Computed values

compound; space group; system; method; remark; result
NiCuAl2; No. 225; Fe replacing Al (Fe_Al), 1/16 substitution; rVV10; doubtful: it includes the strain energy of another functional's geometry; substitution energy 0.90 eV
Y6BS5; No. 12; (100) face, d_slab = 9.4 Å; HSE06; doubtful: it includes the strain energy of another functional's geometry; surface energy 1.26 J/m²
Mo6Ag; No. 69; (001) face, d_slab = 15.8 Å; PBEsol; -; density of states within about 0.2 eV of the Fermi level 0.736 states/eV per atom
BiSb2Te3; P-3m1; I substituting for Te (next to 3 Sb), 1 in 18; HSE06+D3(BJ); doubtful: it includes the strain energy of another functional's geometry; substitution energy 0.27 eV
LiTi3O6; No. 146; neutral vacant Ti site (Va_Ti) (site 2 of 3), 40-atom host supercell; PBEsol; -; "net spin moment of the cell 0.000 μB; largest spin moment on one atom 0.000 μB"
SrInN; No. 129; (100) face, d_slab = 9.6 Å; r2SCAN; -; work function 2.99 eV
Hf2NbVN4; No. 8; -; optPBE-vdW; -; theoretical band gap 0.00 eV
m-LaNbO4; -; Sb replacing Nb (Sb_Nb), 1/4 substitution; HSE06; -; substitution energy 5.35 eV
BiInTe3; P21/m; sheet, 1 layer; PET-OMat-S+D3(BJ) (machine-learned potential); -; cleavage energy 0.25 J/m²
AgSnCrSe3; No. 63; (010) face, d_slab = 14.4 Å; HSEsol; -; net magnetic moment 0.50 μB per atom
La8Bi2SbAs3Te2; No. 2; -; PBEsol; -; formation energy -1.40 eV per atom
AsSeCl; No. 156; 2D form, 1 ML; HSE06+BSE; -; "binding energy of the lowest direct exciton 0.677 eV; energy of the lowest bright exciton 2.114 eV"
LiScSi2O6 pyroxene; No. 15; S replacing O (S_O) (4-fold site), 1/24 substitution; HSE06; -; "lattice constant a 10.03 Å; lattice constant b 9.039 Å; lattice constant c 5.391 Å; mean distance from the doped site to its nearest neighbour 2.064 Å; change in volume per atom 3.510 %"
TiNbMoAl; No. 99; -; PBEsol; -; "elastic constant C13 118.7 GPa; elastic constant C33 222.7 GPa; elastic constant C44 78.83 GPa; Poisson's ratio (Hill average) 0.300; longitudinal speed of sound in a polycrystal 6.224 km/s; transverse speed of sound in a polycrystal 3.329 km/s"
Sr4Sn2Bi5; No. 10; (001) face, d_slab = 9.9 Å; HSE06; -; work function 3.68 eV
Sc3Pd2Ni; No. 164; (10-10) face, d_slab = 11.8 Å; r2SCAN+rVV10; -; surface energy 1.70 J/m²